DFT results

We ran LDA on cubic rubidium calcium chloride (RbCaCl3) in Pm-3m, cubic (remark: doubtful) and found that its hole mass (harmonic mean over directions) is 1.512 m_e.
We ran TPSS on tetragonal CsNaPdI2Br4 in I-4m2, tetragonal (remark: doubtful) and found that its hole mass (harmonic mean over directions) is 1.078 m_e.
When Sr2OsH6 in Fm-3m is calculated with GGA-PBEsol (remark: doubtful), the hole mass (harmonic mean over directions) is 4.608 m_e.
We ran GGA-PBEsol on orthorhombic ZnScGaO4 in Imma, orthorhombic and found that its hole mass (harmonic mean over directions) is 1.317 m_e.
When an isolated sheet of monoclinic SnGeBi4Te8 in C2/m, monoclinic (2 ML) is calculated with rev-vdW-DF2, the hole mass (harmonic mean over directions) is 0.334 m_e.
We ran GGA-PBE on tetragonal Na2Li2BaSr3H12 in P-4m2, tetragonal (remark: doubtful) and found that its hole mass (harmonic mean over directions) is 0.460 m_e.
When rhombohedral GeBi2Te4 in R3m, rhombohedral is calculated with r²SCAN, the hole mass (harmonic mean over directions) is 0.281 m_e.
When monoclinic WMo2S3Se3 in Cm, monoclinic is calculated with optB88-vdW, the hole mass (harmonic mean over directions) is 0.768 m_e.
We ran r²SCAN on Ag2AlInTe4 in C2 and found that its hole mass (harmonic mean over directions) is 0.257 m_e and its energy of mixing from AgInTe2 and AgAlTe2 in the I-42d structure is 0.331 meV/atom.
When tetragonal YScInN3 in I4mm, tetragonal is calculated with revTPSS, the hole mass (harmonic mean over directions) is 0.363 m_e.
When Al4InP3Sb2 in Cm is calculated with r²SCAN (remark: doubtful), the hole mass (harmonic mean over directions) is 0.344 m_e.
When monoclinic NaScZn4N4 in P2/m, monoclinic is calculated with PBE+U, the hole mass (harmonic mean over directions) is 0.412 m_e.
When orthorhombic ordered Mg0.25Cd0.75O in Amm2, orthorhombic is calculated with PBEsol+D3, the hole mass (harmonic mean over directions) is 0.249 m_e.
When rhombohedral gallium(II) telluride (GaTe) in R3m, rhombohedral is calculated with SCAN (remark: doubtful: the gap is so narrow that the bands may be inverted), the hole mass (harmonic mean over directions) is 0.154 m_e. In experiments on GaTe (monoclinic, C2/m), the hole mass is 1.34 m_e.
When orthorhombic SnGeSi4 in Imm2, orthorhombic is calculated with GGA-PBE, the hole mass (harmonic mean over directions) is 0.156 m_e.
When a sheet of Mo2S3Se in P21/m (3 layers) is calculated with optB88-vdW, the hole mass (harmonic mean over directions) is 0.928 m_e.
When AlInGa4As6 in Cm is calculated with r²SCAN, the hole mass (harmonic mean over directions) is 0.136 m_e and the energy of mixing from InGa2As3 and AlGa2As3 in the Imm2 structure is 3.204 meV/atom.
When cubic RbKTiCl6 in F-43m, cubic is calculated with r²SCAN (remark: doubtful), the hole mass (harmonic mean over directions) is 1.530 m_e.
We ran GGA-PBEsol on luzonite-type In0.25Ga0.75P and found that its hole mass (harmonic mean over directions) is 0.198 m_e, its highest zone-centre vibration of the computed cell is 356.9 cm⁻¹ and its energy of mixing from GaP and InP in the F-43m structure is 21.04 meV/atom.
When rhombohedral SnPbSi2S6 in R3, rhombohedral is calculated with WC, the hole mass (harmonic mean over directions) is 0.517 m_e.
We ran rev-vdW-DF2 on a sheet of Hf2SnS6 in C2/m (2 layers) and found that its hole mass (harmonic mean over directions) is 0.408 m_e.
We ran GGA-PBEsol on monoclinic Sc2GeSiO7 in Cm, monoclinic (remark: doubtful) and found that its hole mass (harmonic mean over directions) is 2.775 m_e.
When monoclinic Ca4F6BrCl in Pm, monoclinic is calculated with r²SCAN (remark: doubtful), the hole mass (harmonic mean over directions) is 1.488 m_e.
We ran optB88-vdW on a sheet of Ga2TeSe in R3m (3 layers) and found that its hole mass (harmonic mean over directions) is 1.176 m_e.
We ran LDA on an isolated sheet of monoclinic Sn3SSe5 in Cm, monoclinic (2 ML) and found that its hole mass (harmonic mean over directions) is 0.372 m_e.
We ran GGA-PBE on an isolated sheet of PtPdSe2Te2 and found that its hole mass (harmonic mean over directions) is 0.752 m_e.
We ran r²SCAN+rVV10 on orthorhombic MgZnCd2O4 in Cmc21, orthorhombic and found that its hole mass (harmonic mean over directions) is 0.640 m_e.
We ran LAK on rhombohedral Ga2AlInO6 in R3, rhombohedral and found that its hole mass (harmonic mean over directions) is 1.693 m_e.
We ran RPBE+D3 on an isolated sheet of tetragonal silicon disulfide (SiS2) in P42/nmc, tetragonal (4 ML) (remark: doubtful) and found that its hole mass (harmonic mean over directions) is 0.648 m_e.
We ran r²SCAN on monoclinic ordered Sn0.5Ge0.5S2 in P2/m, monoclinic and found that its hole mass (harmonic mean over directions) is 1.032 m_e.
We ran GGA-PBEsol on Pb2ZrTiO6 in Amm2 and found that its hole mass (harmonic mean over directions) is 0.546 m_e.
We ran PBE+D3(BJ) on InGaAl3P2As3 in Cm and found that its hole mass (harmonic mean over directions) is 0.202 m_e.